| crystal | symmetry | system | functional | result |
|---|---|---|---|---|
| K2Pt2In | No. 71 | - | r²SCAN+rVV10 | calculated band gap 0.00 eV |
| Ni2PdPt6 | P-31m | (0001) surface | r2SCAN | work function 5.27 eV |
| Ca3Mg3Al10Te20 | No. 146 | - | r2SCAN | bulk modulus 22 GPa |
| Mg13Al2O16 | No. 12 | - | r2SCAN | shear modulus 125 GPa; Young's modulus 300 GPa |
| NaY2S3 | No. 194 | - | r2SCAN | formation energy -2.12 eV per atom |
| (11-22)-oriented Ga23Si2As12P11 surface | No. 156 | - | r2SCAN | surface energy 0.92 J/m² |
| TlTi8Sn7F48 | No. 123 | - | HSE06 | calculated band gap with spin-orbit coupling 2.14 eV |
| (C16H17ONSe)(C16H17O2N) | P1 | - | evGW0 from r²SCAN | least direct gap by evGW0 5.02 eV |
| ZrNb2C2 | No. 166 | - | r2SCAN | net magnetic moment 0.00 μB per atom |
| (001)-oriented MgIn2 surface | No. 139 | slab: large | r2SCAN | adsorption energy of Cl by r2SCAN -0.89 eV |
| Mg2ZnO3 | No. 12 | - | r²SCAN+rVV10 | shear modulus 111 GPa; Young's modulus 275 GPa |
| ReIrSi2 | P21 | (102) surface | r2SCAN | surface energy 2.15 J/m² |